DFT results

Formula; Space group; System; Theory; Result
LaAuO2(11-20) slab; R-3m, #166; film thickness 5.8 Å; PBE; "mean distance to the closest neighbouring atom 2.088 Å; film thickness (nucleus to nucleus) 3.684 Å"
L12 TiZn3(111) slab; -; film thickness 6.7 Å; PBEsol; "mean distance to the closest neighbouring atom 2.681 Å; film thickness (nucleus to nucleus) 4.467 Å; shortest interatomic distance 2.651 Å"
SnZnSe2; R3m, #160; ultrathin sheet, 3L; PBE+D3(BJ); "mean distance to the closest neighbouring atom 2.566 Å; out-of-plane distance between the outermost atoms 20.55 Å; average layer-to-layer distance 7.838 Å"
ZrTiNbN3; Imm2; (010) surface, 8.9 Å film; PBE; "mean distance to the closest neighbouring atom 2.144 Å; film thickness (nucleus to nucleus) 6.844 Å; shortest interatomic distance 2.087 Å"
chalcopyrite CdSnP2(110) slab; I-42d, #122; film thickness 8.3 Å; r2SCAN; "mean distance to the closest neighbouring atom 2.499 Å; film thickness (nucleus to nucleus) 7.059 Å; shortest interatomic distance 2.416 Å"
InGaS3(11-20) slab; R3c, #161; film thickness 6.4 Å; PBE; "mean distance to the closest neighbouring atom 2.355 Å; film thickness (nucleus to nucleus) 5.806 Å; shortest interatomic distance 2.245 Å"
ordered PbSe0.2Te0.8(110) slab; I4/mmm, #139; film thickness 12.8 Å; PBEsol; "mean distance to the closest neighbouring atom 3.029 Å; film thickness (nucleus to nucleus) 9.765 Å; shortest interatomic distance 2.843 Å"
SnSSe; C2/m; sheet, 2 layers; PBE+D3(BJ); "mean distance to the closest neighbouring atom 2.634 Å; out-of-plane distance between the outermost atoms 9.220 Å; average layer-to-layer distance 5.950 Å"
orthorhombic CaZrO3(100) slab; -; film thickness 8.7 Å; PBE; "mean distance to the closest neighbouring atom 2.091 Å; film thickness (nucleus to nucleus) 7.558 Å; shortest interatomic distance 1.938 Å"
B2NP(11-20) slab; R3m, #160; film thickness 8.7 Å; PBE; "mean distance to the closest neighbouring atom 1.637 Å; film thickness (nucleus to nucleus) 8.136 Å; shortest interatomic distance 1.485 Å"
NiTi2; -; (111) film, about 10 Å thick, with Mo for the outermost Ti; PBE; "mean distance to the closest neighbouring atom 2.451 Å; out-of-plane distance between the outermost atoms 7.283 Å; first-neighbor distance from a substitutional site to the film's host atoms 2.386 Å"
Sr2Cl2BrI(11-20) slab; R3m, #160; film thickness 7.2 Å; PBE; "mean distance to the closest neighbouring atom 2.946 Å; film thickness (nucleus to nucleus) 5.242 Å; shortest interatomic distance 2.771 Å"
CoNi2Al3(110) slab; P4/mmm, #123; film thickness 4.0 Å; PBEsol; "mean distance to the closest neighbouring atom 2.461 Å; film thickness (nucleus to nucleus) 2.187 Å; shortest interatomic distance 2.459 Å"
InAlN2; P3m1; (11-20) surface, 8.3 Å film; PBEsol; "mean distance to the closest neighbouring atom 1.918 Å; film thickness (nucleus to nucleus) 6.987 Å; shortest interatomic distance 1.809 Å"
ordered W0.4Mo0.6(100) slab; C2/m, #12; film thickness 6.4 Å; PBEsol; "mean distance to the closest neighbouring atom 2.603 Å; film thickness (nucleus to nucleus) 4.839 Å; shortest interatomic distance 2.558 Å"
Fe2PtNi(110) slab; Pmmm, #47; film thickness 8.6 Å; PBE; "mean distance to the closest neighbouring atom 2.509 Å; film thickness (nucleus to nucleus) 6.487 Å; shortest interatomic distance 2.460 Å"
monoclinic CoGe(100) slab; -; film thickness 5.8 Å; PBE; "mean distance to the closest neighbouring atom 2.368 Å; film thickness (nucleus to nucleus) 4.398 Å; shortest interatomic distance 2.309 Å"
LiNiP(100) slab; P4/nmm, #129; film thickness 5.6 Å; PBE; "mean distance to the closest neighbouring atom 2.317 Å; film thickness (nucleus to nucleus) 3.970 Å; shortest interatomic distance 2.132 Å"
MoReS2Te2(110) slab; Imm2, #44; film thickness 5.1 Å; PBE; "mean distance to the closest neighbouring atom 2.484 Å; film thickness (nucleus to nucleus) 3.942 Å; shortest interatomic distance 2.323 Å"
TiSi(010) slab; Cmmm, #65; film thickness 4.1 Å; PBEsol; "mean distance to the closest neighbouring atom 2.595 Å; film thickness (nucleus to nucleus) 2.075 Å; shortest interatomic distance 2.571 Å"
TaWN2; Imm2; (100) surface, 5.8 Å film; PBE; "mean distance to the closest neighbouring atom 2.106 Å; film thickness (nucleus to nucleus) 4.208 Å; shortest interatomic distance 2.064 Å"
YSc2InN4; I-4m2; (100) surface, 4.6 Å film; PBEsol; "mean distance to the closest neighbouring atom 2.166 Å; film thickness (nucleus to nucleus) 2.685 Å; shortest interatomic distance 2.084 Å"
m-GaTe; -; ultrathin sheet, layer count 1; PBE+D3(BJ); "mean distance to the closest neighbouring atom 2.560 Å; out-of-plane distance between the outermost atoms 5.489 Å; lattice parameter a 4.093 Å; lattice parameter b 23.49 Å"
α-TiCl3; -; -; r2SCAN+D3(BJ); "mean distance to the closest neighbouring atom 2.410 Å; average layer-to-layer distance 5.816 Å"
CoNiGeSi(010) slab; Pmn21, #31; film thickness 5.3 Å; PBE; "mean distance to the closest neighbouring atom 2.349 Å; film thickness (nucleus to nucleus) 4.646 Å; shortest interatomic distance 2.311 Å"
rock-salt AgCl(110) slab; -; film thickness 15.4 Å; PBEsol; "mean distance to the closest neighbouring atom 2.663 Å; film thickness (nucleus to nucleus) 13.61 Å; shortest interatomic distance 2.611 Å"
TiNbC2(10-10) slab; R-3m, #166; film thickness 3.6 Å; PBE; "mean distance to the closest neighbouring atom 2.055 Å; film thickness (nucleus to nucleus) 2.309 Å; shortest interatomic distance 2.040 Å"
Mg5CdO6(100) slab; C2/m, #12; film thickness 9.2 Å; PBE; "mean distance to the closest neighbouring atom 2.082 Å; film thickness (nucleus to nucleus) 8.093 Å; shortest interatomic distance 2.034 Å"
Ta2NbCN2(010) slab; Amm2, #38; film thickness 18.5 Å; PBE; "mean distance to the closest neighbouring atom 2.080 Å; film thickness (nucleus to nucleus) 17.54 Å; shortest interatomic distance 1.968 Å"
CdBiS2Cl(001) slab; Pnma, #62; film thickness 6.3 Å; PBEsol; "mean distance to the closest neighbouring atom 2.594 Å; film thickness (nucleus to nucleus) 4.846 Å; shortest interatomic distance 2.519 Å"
YCu(110) slab; Pm-3m, #221; film thickness 7.3 Å; PBEsol; "mean distance to the closest neighbouring atom 2.878 Å; film thickness (nucleus to nucleus) 4.857 Å; shortest interatomic distance 2.787 Å"
GaP(110) slab; -; film thickness 9.6 Å; PBEsol; "mean distance to the closest neighbouring atom 2.335 Å; film thickness (nucleus to nucleus) 8.097 Å; shortest interatomic distance 2.316 Å"